Computed values

ordered Hf₀.₅Zr₀.₅O₂ (Pc), pressure: 4 GPa
functional: r²SCAN
remark: doubtful
hole mass (harmonic mean over directions): 3.130 m_e

RbLiIBr (R3m)
functional: RPBE
hole mass (harmonic mean over directions): 1.330 m_e

LiPtO6Cl (P312)
functional: RPBE
hole mass (harmonic mean over directions): 1.414 m_e

LaBi₃O₈ (Cm), +4.5% (100) biaxial strain
functional: GGA-PBEsol
hole mass (harmonic mean over directions): 2.586 m_e
energy relative to the unstrained cell: 31.59 meV/atom
mean in-plane stress, positive in tension: 6.893 GPa

RbNaTa₂O₆ (P4/mmm)
functional: LAK
remark: doubtful
hole mass (harmonic mean over directions): 1.562 m_e

Cs₂SiCl₂F₄ (I4/mmm)
functional: GGA-PBEsol
hole mass (harmonic mean over directions): 2.029 m_e

AuCuCl2 (P4/mmm)
functional: GGA-PBE
remark: doubtful: the gap is so narrow that the bands may be inverted
hole mass (harmonic mean over directions): 1.245 m_e

α-lead(II) fluoride, +2.4% (001) biaxial strain
functional: GGA-PBEsol
hole mass (harmonic mean over directions): 1.833 m_e
energy relative to the unstrained cell: 3.683 meV/atom
mean in-plane stress, positive in tension: 1.896 GPa

Mo₄SSeTe₆ (Pm), -1% [010] uniaxial strain
functional: r²SCAN+D3(BJ)
hole mass (harmonic mean over directions): 1.439 m_e
energy relative to the unstrained cell: 1.109 meV/atom
uniaxial stress, positive in tension: -1.427 GPa

rhombohedral BiAlO3 (R3c)
functional: GGA-PBEsol
hole mass (harmonic mean over directions): 1.536 m_e

Y2Mn2O7 (Fd-3m), -2.25% uniaxial strain along [001]
functional: r²SCAN
hole mass (harmonic mean over directions): 1.721 m_e
largest spin moment on one atom: 2.679 μB

GaSiTaO₆ (P4₂nm), pressure: 7.5 GPa
functional: GGA-PBE
hole mass (harmonic mean over directions): 1.678 m_e

ordered BeTe₀.₅S₀.₅ (P-4m2)
functional: GGA-PBE
hole mass (harmonic mean over directions): 0.335 m_e
shear modulus (Hill average): 50.01 GPa
Young's modulus (Hill average): 121.3 GPa
elastic constant C11: 146.8 GPa
elastic constant C12: 20.11 GPa

Ga7P6As (Cm)
functional: r²SCAN+D3(BJ)-ATM
hole mass (harmonic mean over directions): 0.219 m_e

Mg6Se5Te (P3m1)
functional: GGA-PBE
hole mass (harmonic mean over directions): 0.527 m_e
shear modulus (Hill average): 14.95 GPa
Young's modulus (Hill average): 40.14 GPa
elastic constant C11: 64.36 GPa
elastic constant C12: 34.69 GPa

MgHgZn₂Te₄ (P-4m2), -2.25% [100] uniaxial strain
functional: GGA-PBE
hole mass (harmonic mean over directions): 0.167 m_e
energy relative to the unstrained cell: 2.466 meV/atom
uniaxial stress, positive in tension: -1.091 GPa